Calculations on H2 adsorbed on amorphous SiO2 with 4.1 OH per nm², carrying the product of O-H* + MoOF4 → O-MoOF3* + HF (1.45 nm² cell, gas at 10 Pa) with transition-state theory on rev-vdW-DF2//r²SCAN+rVV10 (remark: not checked against measurements; one patch of a glass that a learned potential made; the slab has a lower form) yield a log10(equilibrium coverage) of the molecularly adsorbed species at 250 °C, as a fraction of sites and with reactions neglected of -6.8. Calculations on an O atom (bonded to 1 In, 1 Ga and 1 Zn; 3.59 Å from the defect) at an O vacancy holding one H (charge -1; as H on metal; the missing O was bonded to 3 In; nearest metals In at 2.0 Å, In at 2.6 Å, In at 2.9 Å, Zn at 3.1 Å and In at 3.6 Å) in amorphous InGaZnO4 of low density (4.75 g/cm³) with HSE06 on r²SCAN geometries (remark: such values missed their lab check; a learned potential made the glass; metals trap two of the electrons, and in HSE06 such forms are almost never as stable as charge +1; the sign means little, as η is near 1) yield an oxygen-17 quadrupolar coupling C_Q of 5.77 MHz. Calculations on the ligand transfer F* + Si(CH3)4 → CH3* + SiF(CH3)3, which hands CH3 to a top Al atom (originally bonded to 2 O and 2 F) on F-covered amorphous Al<sub>2</sub>O<sub>3</sub> (7.2 F atoms/nm²) (surface unit cell of 1.11 nm²) with rev-vdW-DF2//r²SCAN+rVV10 (remark: not checked against measurements; one patch of a glass that a learned potential made; the product has a lower form; the surface is metastable, as it has a lower form) yield an energy of reaction between the separated reactants and the separated products of 0.47 eV and a desorption energy of the gaseous reaction product of 0.54 eV. With transition-state theory with Eckart tunneling on PW6B95-D3(BJ)//ωB97X-D3(BJ), we obtain for the gas-phase reaction Hf(CH3)2Cp2 + SiCl(OSiH3)3 → Hf(CH3)Cp2Cl + Si(CH3)(OSiH3)3 (second reactant: a molecular model of a chloride; surface modeled: silica) (remark: not checked against measurements; part of the path wasn't followed, so the barrier may be higher) a log₁₀ of the rate coefficient in cm³ molecule⁻¹ s⁻¹ at 100 °C in the high-pressure limit of -33.0, a log₁₀ of the rate coefficient in cm³ molecule⁻¹ s⁻¹ at 200 °C in the high-pressure limit of -29.9, a log₁₀ of the rate coefficient in cm³ molecule⁻¹ s⁻¹ at 300 °C in the high-pressure limit of -27.9 and a log₁₀ of the rate coefficient in cm³ molecule⁻¹ s⁻¹ at 400 °C in the high-pressure limit of -26.4.